We ran r²SCAN+rVV10 on a surface O atom (bonded to Ir, and to C of the adsorbate; 0.8 Å above the adsorbate-free surface's top heavy atom) beside reacted CH2 (split into CH (on Ir and O) and H (on Ir)) on (2×2) phase of fcc-site O on Ir(111) at 1/4 ML coverage (at a coverage of 0.98/nm²) (remark: other products may be lower) and found that its length of the O–Ir bond is 2.17 Å and its distance from surface O to the bonded C atom of the adsorbate is 1.25 Å.
When an Os-on-Si substitution (OsSi) in low quartz (SiO2) (net spin moment: 2 μB for charge 0, 3 μB for charge -1, metastable defect configuration for charge 0) is calculated with HSE06 + one-dimensional multiphonon theory (remark: a lower electronic state was found; the carrier changes its orbital on the way; other routes probably dominate; such values missed their lab check badly, and real capture can be far faster), the direct multiphonon electron capture cross-section at room temperature, charge state 0 is 3.3e-23 cm², the direct multiphonon electron capture cross-section at 150 K, charge state 0 is 6e-24 cm², the direct multiphonon electron capture cross-section at 450 K, charge state 0 is 1.9e-22 cm², the nonradiative electron capture coefficient at room temperature, direct multiphonon emission, for a center initially in charge state 0 is 5.5e-16 cm³/s and the thermal activation energy of σn near 300 K, electron capture at q = 0 is 0.09 eV.
We ran DFT (r2SCAN) on C solute at the CSL-matched Mo(110)‖Ti(0001) interface (areal solute density 1/1.05 nm⁻², commensurate 15:14 surface cells, θ = 0.4°, ε(Ti) = 1.4%, -0.6%) (remark: not checked against measurements; an idealized interface, with no sites tried inside the Ti; the partner has distorted) and found that its minimum segregation energy over all sites, relative to an interstitial site in bulk Mo (negative if bound) is -2.74 eV.
When an O atom (neighbours Ga at 1.81 Å (which has 4 O), Ga at 1.81 Å (4 O); 2.89 Å from the defect) at an O vacancy (charge 0; the missing O was bonded to 3 Ga; nearest metals Ga at 1.4 Å, Ga at 1.5 Å, Ga at 2.3 Å, Ga at 3.2 Å and Ga at 3.6 Å) in amorphous Ga2O3 is calculated with r²SCAN with a full core hole (remark: such values missed their lab check; a learned potential made the glass), the change in oxygen K-edge X-ray absorption onset energy from that of the same atom without the defect is -1.04 eV and the ΔE_centroid (O K-edge XAS, relative to the same atom without the defect) is -0.51 eV.
We ran DD-r²SCAN on a N–Sb defect pair (N_{i}–Sb_{Si}) in Si (spin magnetic moments of 1 and 0 μB in charge states +1 and 0, respectively) (remark: other motions may carry the capture; such barriers missed their lab check, and real ones can be far lower) and found that its Marcus-theory energy barrier to electron capture, initial charge +1 is 0.07 eV.
When a 5-atom Mo cluster on the β-Si3N4(10-10) surface terminated by 4.5 NH2 and 4.5 NH per nm² (lowest-lying isomer found, unreacted with the support) is calculated with rev-vdW-DF2 (remark: the same calculation in r2SCAN+rVV10 missed its lab check; may include a change of the surface itself; rests on an intact structure that is metastable against reacting with the surface), the energy released per atom when isolated adatoms aggregate into the cluster (positive if exothermic) is 3.30 eV and the energy required to detach a single atom from the cluster onto the bare surface as an isolated adatom is 4.22 eV.
When the third transition state in the aqueous cleavage of the Si-C bond of Si(NH2)3-CH2SiH3 (a cluster model of SiCN) by HF (3 further explicit waters, etchant at 1 mol/L, associative path; at this point: Si-C breaks and H transfer) is calculated with B3LYP-D4/C-PCM, the d(Si–C) for the bond to the leaving group is 2.846 Å and the imag. freq. (abs. value) is 288 1/cm.
We ran PBE0-D3(BJ) on the gas-phase reaction GeCl3(Me-amd) → GeCl3 + Me-amd (Me-amd: N,N'-dimethylacetamidinato) (remark: not checked against measurements) and found that its bond dissociation enthalpy (BDE) at 298 K is 310.2 kJ mol⁻¹ and its entropy of reaction at 298 K and 1 bar is 195 J/(mol K).
We ran harmonic transition-state theory on r²SCAN+rVV10//rev-vdW-DF2 on the reaction Ru(tmm)(CO)2* → Ru(CO)2* + tmm* on Al-terminated RuAl(100) (tmm: trimethylenemethane) (remark: the same calculation in rev-vdW-DF2 missed its lab check on barriers) and found that its log10 of the backward rate constant in site⁻¹ s⁻¹ at 300 °C and unit coverages is 8.6.
When substitutional Ru at the W site 1.2 Å below the Si-terminated (112) surface of tetragonal WSi2 is calculated with BEEF-vdW on rescaled rev-vdW-DF2 geometries (remark: the same calculation in rev-vdW-DF2 missed its lab check on pure metals), the Ru_W defect formation energy with chemical potentials from solid Ru and solid W is -0.79 eV and the energy change on moving the impurity to this site from an equivalent site 5.1 Å below the surface is -0.40 eV.
We ran HSE06+rVV10 on r²SCAN+rVV10 geometries on lone Ca atom on substrate-free pristine single-layer graphene (remark: the same calculation in r2SCAN+rVV10 missed its lab check; may not be converged) and found that its E_sheet + E_free atom − E_sheet+atom at the most stable site is 0.90 eV and its transition-state energy for penetration relative to the free atom is 11.12 eV.
We ran r²SCAN+rVV10 on a shorted capacitor of polar (Pca21) Hf0.5Zr0.5O2 (001) between Ti-ended TiN(111) electrodes (8 cation planes thick, ordered alloy, rock-salt TiN strained to fit the film, abrupt single-domain model, polarization counted from cubic fluorite, with 1/2 N added for each outermost cation at its top interface, polarized away from the top interface, at the interface that the polarization points toward) (remark: not checked against measurements; the film became distorted at an interface; the film reconstructed here) and found that its number of contacts from film Zr to electrode Ti, normalized by interface area is 13.9 per nm², its smallest interatomic separation between film-side Zr and electrode-side Ti is 2.89 Å and its average Zr(film)–Ti(electrode) contact distance is 3.37 Å.
When S on O's site in InGaZnO4 in P2/m (with its cations ordered, on the O site with 3 In + 1 Zn neighbours at a mean 2.12 Å, net spin 0 μB at charge +4 and 1 μB at charge +3) is calculated with DFT (r2SCAN) (remark: it has rearranged away from the named sites; one charge is never the lowest (negative U); an unsure charge correction; one vibration describes it poorly; from an extrapolated curve; such barriers missed their lab check, and real ones can be far lower), the classical activation energy for electron capture at charge +4, from the CC diagram is 0.17 eV, the Marcus-theory energy barrier to electron capture, initial charge +4 is 0.13 eV and the activation barrier for capture of a hole at charge +3, Marcus model is 0.17 eV.
We ran ωB97X-D3(BJ) on gaseous Rh(OH) (name: hydroxorhodium) and found that its Rh partial atomic charge (Hirshfeld) is 0.29 e, its total Hirshfeld charge on the hydroxido ligand is -0.29 e, its Hirshfeld spin on Rh is 1.80 and its Hirshfeld spin density on the hydroxide ligand is 0.20.
When Cu(111) with adsorbed Al(CH3)Cl2 is calculated with rev-vdW-DF2 (remark: this method missed its lab check on binding energies), the harmonic free energy of adsorption at 10 Pa and 200 °C is 0.07 eV, the harmonic free energy of adsorption at 10 Pa and 300 °C is 0.32 eV and the harmonic free energy of adsorption at 10 Pa and 400 °C is 0.57 eV.
When an N atom (bonded to 2 C and Ti) of intact adsorbed Ti(NMe2)4 on bare MgO(100) surface (at a coverage of 0.71/nm²) is calculated with r²SCAN+rVV10, the shortest N-C bond distance is 1.44 Å, the longest N-C bond distance is 1.45 Å, the length of the N–Ti bond is 1.97 Å and the Δz above the uppermost heavy atom of the adsorbate-free surface is 4.5 Å.